r2SCAN and HSE06 predicts that rhombohedral BiMg<sub>2</sub>ZrO<sub>6</sub> [#146] has an ε<sub>s</sub> of 20.
HSE06+SOC gives triclinic CsGeTaS<sub>5</sub> [#2] a carrier concentration n = p in the undoped material at 900 K of 7.9e+15 cm⁻³.
r2SCAN meta-GGA gives trigonal Ba<sub>3</sub>ZnRu<sub>2</sub>O<sub>9</sub> [#164] (remark: without LO-TO splitting) a highest phonon wavenumber at q = 0 (without LO–TO splitting) of 729 1/cm.
r2SCAN+SOC gives monoclinic Sr<sub>2</sub>SnTe<sub>2</sub>S<sub>2</sub> [#11] (remark: The undoped crystal's own electrons and holes change the coefficient by 10 μV/K or more up to 10¹⁸ per cm³ at 600 K and up to 10¹⁹ at 900 K, and the second set's often at heavier doping and lower temperature too. Those values, of which some even have their sign reversed, hang on the gap, and on giving electrons and holes the same relaxation time. r2SCAN usually makes a gap too narrow. HSE06 gives these bands a gap of 0.87 eV) an intrinsic Seebeck coefficient at 300 K of -288 μV/K, an intrinsic Seebeck coefficient at 600 K of -214 μV/K and an intrinsic Seebeck coefficient at 900 K of -194 μV/K.